monoclinic hafnium oxide, N-In pair (N_O–In_Hf), charge +3, at a 3-fold site of O, C1 symmetry, local vibrational mode: the 2nd highest of 2, an asymmetric O-N-O stretch by r2SCAN (remark: its lab check passed, but had no case like this) -> harmonic ¹⁴N → ¹⁵N isotope shift for the defect N atom -18.4 cm⁻¹
Si₀.₅Ge₀.₅(100)-(2×1) with the dangling bond of every dimer atom saturated by one H, C atom (in C2H5Zn; bonded to 2 H, C and Zn) of reacted ZnEt2 (split into C2H5Zn (on Ge) and C2H5 (on Si)), coverage = 0.82/nm2 by r2SCAN ΔSCF on r2SCAN+rVV10 geometries (remark: its lab check passed, but had no case like this; one random arrangement of the alloy; other products may be lower; a charge-transfer final state, so the main line may lie higher) -> C 1s core-electron binding energy (CEBE) from the adsorbate-free substrate's vacuum level on a scale anchored to one measured line 288.59 eV
V_Ti in free-standing monolayer TiS₃ by HSE06 (remark: the same atoms are lower as another defect; such sites, shapes and spins missed their lab check) -> total spin moment, charge state 0 0.0 μB, total spin moment, charge state -1 1 μB
zinc blende indium phosphide, interstitial B (Bᵢ), defect charge +1, carrier-phonon scattering not included by HSE06 (partly with r2SCAN force constants) + T-matrix and Boltzmann transport (remark: the same calculation in r2SCAN missed its lab check on dopants that give free carriers; the defect's scattering is probably a little low) -> lattice thermal conductivity (LTC) with 1 × 10^17 defects/cm^3 at room temperature 70.5 W m⁻¹ K⁻¹, phononic thermal conductivity at room temperature with 1 × 10¹⁸ defects per cubic centimeter 63.1 W m⁻¹ K⁻¹, κL at room temperature with 1 × 10¹⁹ defects/cm³ 43.0 W m⁻¹ K⁻¹, lattice thermal conductivity (LTC) with 1 × 10^20 defects/cm^3 at room temperature 22.2 W m⁻¹ K⁻¹, lattice thermal conductivity (LTC) with 1 × 10^21 defects/cm^3 at room temperature 10.2 W m⁻¹ K⁻¹
gas-phase reaction Ir(iPr-amd)(C2H4)2 → Ir(iPr-amd)(C2H4) + C2H4, iPr-amd: N,N'-diisopropylacetamidinato by ωB97M(2)//PBE0-D3(BJ) (remark: not checked against measurements) -> bond dissociation energy at 298 K (as an enthalpy) 213.1 kJ mol⁻¹
amorphous Al₂O₃ with 7.2 OH groups/nm², surface O atom (bonded to H and 3 Al; donating an H bond to O; 2.9 Å below the surface's top heavy atom) by r2SCAN on r2SCAN+rVV10 geometries (remark: one small patch, and a learned potential made the glass; the surface is metastable, as it has a lower form) -> Q_Bader of O (ground state) -1.59 e, Bader charge of O with the core hole (hole charge included) -0.94 e
perovskite CaTiO3 with 4 Hf for Ti in 8 formula units, one quasi-random cell, stress-free, space group P1 by r2SCAN+rVV10 (remark: not checked against measurements) -> maximum displacement d_max of O from its ideal site 0.66 Å
tetragonal (P42/nmc) ZrO₂ co-doped with Al on 3.12% and Ga on 3.12% of the cation sites, with compensating vacancies on 1.56% of the O sites, 0 GPa, Zr₃₀AlGaO₆₃ quasirandom supercell, single configuration by r2SCAN+rVV10 (remark: not checked against measurements) -> smallest of the three pseudocubic lattice parameters 5.067 Å, intermediate pseudocubic lattice constant 5.068 Å, pseudocubic long-axis length 5.191 Å
hydroxylated β-Ga2O3(010), with 5.8 terminal OH and 5.8 bridging OH per nm², after adsorbing 0.7 HCl per nm², removal of one surface atom as H2O(g), 1.37 nm² cell by RPBE//r2SCAN+rVV10 (remark: not checked against measurements; an upper bound) -> energy required for removal at the least strongly held site found, any ligands being taken from the surface 0.18 eV
copper (111) surface with adsorbed OH, in-plane cell area 0.9 nm² by rev-vdW-DF2 -> work function Φ at 8.9 nm⁻² 5.32 eV, adsorbate Bader charge, averaged over the adlayer, at 8.9 adsorbates/nm² -0.52 e, work function Φ at 13.3 nm⁻² 5.64 eV, adsorbate Bader charge, averaged over the adlayer, at 13.3 adsorbates/nm² -0.51 e, work function Φ at 14.4 nm⁻² 5.92 eV, adsorbate Bader charge, averaged over the adlayer, at 14.4 adsorbates/nm² -0.50 e
free pair of neutral germanium and xenon atoms, lowest-lying state found, unrestricted orbitals by scalar-relativistic r2SCAN -> N↑ − N↓ at 2.6 Å separation 2, N↑ − N↓ at 2.8 Å separation 2, N↑ − N↓ at 3 Å separation 2
Ir adatom on Ir(1 ML)/Ru(0001), pseudomorphic by PBEsol (remark: the same calculation in r2SCAN+rVV10 missed its lab check on metal adatoms; the added element's arrangement is assumed) -> adatom adsorption energy, E_ads = E(slab+atom) − E(slab) − E(atom) -6.116 eV
amorphous In-Ga-Zn oxide (In:Ga:Zn = 1:1:2), Zn atom (bonded to 4 O and 1 H; to 4 O without the defect; 1.83 Å from the defect) at interstitial H (charge -1; as H on metal; nearest metals Zn at 1.7 Å, Zn at 1.8 Å, Ga at 2.2 Å, Zn at 2.9 Å and Zn at 3.1 Å) by LAK on r2SCAN geometries (remark: such values missed their lab check; a learned potential made the glass; usually not the lowest form at this charge; includes a lasting rearrangement of the glass) -> ⁶⁷Zn quadrupole coupling C_Q (eQV_zz/h) 27.4 MHz
short-circuited Ti(0001)/wurtzite AlN(0001)/Ti(0001) capacitor, 8 cation planes thick, hcp Ti strained to fit the film, single domain by RPBE on r2SCAN+rVV10 geometries (remark: the same calculation in HSE06 missed its lab check; the electrode is strained by up to 5.9%; an interface reacted) -> electron barrier height for polarization directed away from the interface 1.78 eV, EC − EF at the interface that the polarisation points towards 2.80 eV, hole barrier Φh at the interface with negative bound polarization charge 2.59 eV, hole injection barrier at the electrode to which the polarization points 1.57 eV
amorphous In-Ga-Zn oxide (In:Ga:Zn = 3:1:1), O atom (bonded to 1 Ga and 2 Zn; 2.70 Å from the defect) at an O vacancy (charge 0; the missing O was bonded to 1 In and 3 Zn; nearest metals In at 1.2 Å, Zn at 2.0 Å, Zn at 2.4 Å, Zn at 2.8 Å and Zn at 3.3 Å) by r2SCAN (remark: such values missed their lab check; a learned potential made the glass) -> oxygen-17 quadrupolar coupling C_Q -4.09 MHz, quadrupolar asymmetry 0.80
gaseous MoO(OMe)2, name: dimethoxooxomolybdenum by PBE0-D3(BJ)//ωB97X-D3(BJ) (remark: not checked against measurements) -> vertical detachment energy (VDE) of the anion 1.08 eV
SiH2(NHtBu)2 adsorbed on α-cristobalite SiO2(101) with 4.9 single silanols per nm², coverage 0.61 × 10¹⁴ cm⁻², molecular state by r2SCAN+rVV10 (remark: this method missed its lab check) -> adsorption energy (negative if bound) -1.14 eV
aqueous cleavage of the Si-H bond of Si(OH)-H on an edge of a ten-atom cage cut from silicon and capped with H, as on a (100) face (a cluster model of silicon) by F⁻, plus 3 explicit H2O, etchant conc. 1 M, proceeding associatively by r2SCAN-D4/SMD//B3LYP-D4 (remark: this method missed its lab check; the change with temperature is unreliable) -> log10 of the Eyring rate constant per bond (s⁻¹) at 80 °C and 1 M etchant 1.2
hydroxylated bixbyite In₂O₃(111) with 3.4×10¹⁴ cm⁻² bridging OH groups, reaction O-H* + SiH(NMe2)3 → O-SiH(NMe2)2* + HNMe2 (first ligand exchange), A = 1.78 nm² per surface cell by rev-vdW-DF2//r2SCAN+rVV10 (remark: not checked against measurements) -> precursor-state adsorption energy before reaction (negative = bound) -0.86 eV, ΔE_rxn from the separated reactants to the separated products -1.21 eV, E(separated products, best site found) − E(separated reactants) -1.41 eV, ΔE_rxn from the separated reactants to the adsorbed products, prior to desorption -1.63 eV, E_des of the gaseous product 0.42 eV
bare Si(001) slab with the (2×1) reconstruction, band of the Si-O stretch of OH bonded to Si (mixed with the bend of OH bonded to Si; the lower in wavenumber of 2 such; one mode per cell) at the reacting site after the step H2O(g) → OH* + H* (at the two atoms of one dimer (bare Si and bare Si)), in-plane cell area of 2.4 nm² by PBEsol (remark: not checked against measurements; the product may have lower forms; rough, from few k-points) -> infrared intensity per cell, sum of the two in-plane polarizations 190 km/mol
amorphous 2:1:1 indium-gallium-zinc oxide, O atom (bonded to 2 In and 1 Ga; 3.45 Å from the defect) at interstitial H (charge -1; as a hydroxyl; nearest metals In at 2.5 Å, In at 2.7 Å, Zn at 2.8 Å, Zn at 2.8 Å and In at 2.9 Å) by r2SCAN (remark: such values missed their lab check; a learned potential made the glass; the structure isn't a minimum in HSE06; metals trap two of the electrons, and in HSE06 such forms are almost never as stable as charge +1; includes a lasting rearrangement of the glass) -> oxygen-17 quadrupolar coupling C_Q 4.97 MHz, quadrupolar asymmetry 0.16
(0001) face of beta-Si₃N₄ bearing 6.0 NH₂ and 6.0 NH species per square nanometre, C atom (in C9H17HfN2; bonded to 3 H and N; one of 4 alike) of the adsorbed product of the step N-H* + HfCp(NMe2)3 → N-Hf(C5H5)(NMe2)2* + HNMe2, coverage = 0.67/nm2 by r2SCAN ΔSCF on r2SCAN+rVV10 geometries (remark: not checked against measurements; the product may have lower forms) -> C 1s core-level shift (CLS) from the C site with 3 H and one N as bonded neighbors in gas-phase Hf(C5H5)(NMe2)3 -0.97 eV, initial-state contribution to ΔEB(C 1s), referenced to the C site with one N and 3 H neighbors in Hf(C5H5)(NMe2)3(g) -0.21 eV, electronic relaxation component of the C 1s core-electron binding energy (CEBE) shift from C coordinated by 3 H and one N in gas-phase (C5H5)Hf[N(CH3)2]3 -0.76 eV
a-InGaZnO₄ (low density, 5.24 g/cc), Zn atom (neighbours O at 1.87, 1.90 and 1.94 Å; nearest metal Ga at 3.12 Å; 3.5 Å from the defect) at interstitial H (charge +1; as a hydroxyl; nearest metals Zn at 2.5 Å, In at 2.7 Å, Ga at 3.2 Å, Ga at 3.4 Å and Zn at 3.5 Å) by r2SCAN ΔSCF (remark: not checked against measurements; a learned potential made the glass; without the cell's charged background, about 0.2 eV higher per unit of positive charge) -> Zn 2p core-level shift (CLS) from the mean Zn binding energy in the pristine film 1.02 eV
amorphous 1:1:4 indium-gallium-zinc oxide, undefected host, quenched structure no. 4 by r2SCAN ΔSCF (remark: such values missed their lab check; a learned potential made the glass) -> change in the average core-level separation Eb(O 1s) − Eb(In 3d) compared with the In₂O₃ crystal 0.05 eV, average O 1s − Ga 2p core-level binding energy difference minus that of crystalline β-Ga₂O₃ -0.29 eV, change in the average core-level separation Eb(O 1s) − Eb(Zn 2p) compared with the ZnO crystal -0.37 eV